DFT results

We ran r2SCAN+rVV10 on SiH2(NEt2)2 adsorbed on hydroxylated hexagonal La2O3(0001), with 10.0 OH per nm² (coverage 0.83 per nm², intact) (remark: one of several forms of this termination; the surface is metastable, as it has a lower form; a bond of the surface opens) and found that its shortest bond length between an H atom of the adsorbate and an La atom of the surface is 2.53 Å, its shortest bond length between an Si atom of the adsorbate and an O atom of the surface is 1.71 Å, its O-H(surf)···N hydrogen bond length (shortest, H···N) is 1.87 Å, its maximum adsorption-induced Si–N bond length change is 0.106 Å, its maximum adsorption-induced Si–H bond length change is 0.098 Å and its maximum adsorption-induced C–N bond length change is 0.016 Å. When the second transition state in the aqueous cleavage of the Si-Si bond of SiH(OH)2-SiH3 (a cluster model of silicon) by OH⁻ (3 further explicit waters, etchant at 1 mol/L, associative path; at this point: Si-Si breaks) is calculated with B3LYP-D4/C-PCM, the Si–Si(leaving group) distance is 2.683 Å and the imaginary frequency magnitude is 107 1/cm.